Simulation summary

We ran r²SCAN+rVV10 on the etch step (*O)3Si(OH) + HF(g) + NH3(g) → (*O)3SiF + H2O(g) + NH3(g) (HF replacing OH, with NH3 as the proton's relay) on a-SiO2 with 4.1 OH/nm² (initial d(Si–O) = 1.60, 1.63, 1.64, 1.64 Å at one Si site, 1.45 nm² supercell) (remark: this method missed its lab check on barriers; a higher saddle may lie on the way; one patch of a glass that a learned potential made; one site of one small amorphous model; the surface is metastable, as it has a lower form) and found that its intrinsic activation energy (relative to the adsorbed reactant) is 0.90 eV, its E_TS − E_separated reactants is -0.94 eV, its reverse activation energy from an intermediate is 0.35 eV and its largest cumulative energy rise from any state to a later one on the reaction and desorption pathway is 1.57 eV.
When the etch step (*Si)(*SiH)2SiH + HCl(g) → (*SiH)2SiHCl + *SiH (HCl breaking the Si-Si back bond) on slab of Si(110) whose top-layer atoms are each capped with one H (cell area 1.25 nm²) is calculated with HSE06-D3(BJ)//r²SCAN+rVV10 with a ωB97M-V cluster correction (remark: r2SCAN+rVV10 missed its lab check on barriers), the energy barrier from the adsorbed reactants to the transition state is 2.44 eV, the energy of the transition state with respect to the infinitely separated reactants is 2.31 eV, the reverse activation energy is 2.75 eV and the overall forward barrier (maximum energy rise between any two states in reaction order) is 2.44 eV.